Calculated properties

Within PBE, a (10-10)-oriented slab of CdTe (cadmium(II) telluride) (~12 Å thick, outermost Te replaced by Se) is found to have an ionization energy of 5.53 eV.
Within HSE06, a (110) slab of rocksalt calcium monoselenide (space group Fm-3m, #225) (t_film = 8.4 Å) is found to have an ionization energy of 5.06 eV.
A (11-20) slab of YAlN2 (space group R-3m, #166) (t_film = 6.4 Å) was studied in HSE06, where its ionization energy equals 3.92 eV.
Within PBE+D3, a (110) slab of zincblende cadmium(II) sulfide (t_film = 6.2 Å) is found to have an ionization energy of 5.92 eV. Experiment gives CdS (phase not stated) an ionisation energy of 6.7 eV (single crystal, (110) face, 1x1 surface).
A (11-20) slab of KCaCO3F (space group P-6m2, #187) (t_film = 5.2 Å) was studied in vdW-DF2, where its ionization energy equals 5.79 eV.
Within PBE, a neutral Te vacancy defect (6-fold site) in a sheet of GeBi2Se2Te2 (supercell of 28 atoms) (remark: doubtful) is found to have an ionization energy of 5.14 eV.
The (110) surface of SnSiO4 (space group C2221) (10.2 Å film) was studied in PBEsol, where its ionization energy equals 8.38 eV.
A 2D slab of Ni3Cl5Br (space group Cm, #8) (2-layer) was studied in rev-vdW-DF2 (remark: doubtful), where its ionization energy equals 6.50 eV.
Within r2SCAN, a (11-20) slab of Mg3P2 (trimagnesium diphosphide) (space group P-3m1, #164) (t_film = 10.3 Å) is found to have an ionization energy of 4.54 eV.
A (110) slab of AlInGaPSb2 (space group C2221, #20) (t_film = 11.5 Å) was studied in PBEsol, where its ionization energy equals 4.43 eV.
Within PBE, a (100) slab of InAlO3 (space group C2/m, #12) (t_film = 12.8 Å) is found to have an ionization energy of 6.62 eV.
Within PBEsol, Pb on the In site in a sheet of ordered In0.5Ga0.5Se (on 1 of 8 sublattice sites) (remark: doubtful) is found to have an ionization energy of 4.66 eV.
A 2D slab of ordered SnS0.5Se0.5 (space group Pmc21, #26) (1L) was studied in rev-vdW-DF2, where its ionization energy equals 4.61 eV.
A sheet of InSe (space group R3m) (2 layers) was studied in LDA, where its ionization energy equals 5.77 eV.
A 2D slab of epsilon-gallium(II) telluride (1L) was studied in HSE06@PBE, where its ionization energy equals 5.62 eV. In experiments on GaTe (C2/m), the ionisation energy is 4.95 eV.
Within HSE03, a neutral O vacancy in a sheet of LiOH (24-atom cell) (remark: doubtful) is found to have an ionization energy of 5.65 eV.